First-principles data

[r²SCAN+rVV10] bismuth indium telluride (BiInTe₂) [R3m]: formation enthalpy = -0.24 eV per atom
[r2SCAN] RbAsO₂ [Pbcm]: formation enthalpy = -1.64 eV per atom
[r2SCAN] SmRhZn intermetallic [Pnma]: formation enthalpy = -0.73 eV per atom
[r²SCAN+rVV10] AgBiSeS [P6₃mc]: formation enthalpy = -0.31 eV per atom
[r2SCAN] barium gold oxide (Ba₅Au₂O₈) [I4/mmm]: formation enthalpy = -2.12 eV per atom
[r2SCAN] calcite-type AlBO₃: formation enthalpy = -2.96 eV per atom
[r2SCAN] zirconium molybdenum nitride (ZrMoN) [P4/nmm]: formation enthalpy = -1.27 eV per atom
[r2SCAN] beta-LaB₅O₉: formation enthalpy = -2.86 eV per atom
[r²SCAN+rVV10] rubidium lithium dysprosium bromide (Rb₂LiDyBr₆) [Fm3̄m]: formation enthalpy = -2.03 eV per atom
[r2SCAN] palladium selenide (PdSe) [P4₂/m]: formation enthalpy = -0.39 eV per atom
[r2SCAN] CsBe₂(BO₃)F₂ [R32]: formation enthalpy = -3.04 eV per atom
[r2SCAN] aluminum tungsten oxide (Al₂WO₆) [P3̄1m]: formation enthalpy = -2.83 eV per atom
[r²SCAN+rVV10] Tl₃SbS₃ [R3m]: formation enthalpy = -0.43 eV per atom
[r2SCAN] antifluorite Ir₂P: formation enthalpy = -0.47 eV per atom
[r2SCAN] BaGe(AsO₄)₂ [C2/m]: formation enthalpy = -1.89 eV per atom
[r²SCAN+rVV10] strontium gallium phosphide (Sr₃GaP₃) [Cmce]: formation enthalpy = -1.20 eV per atom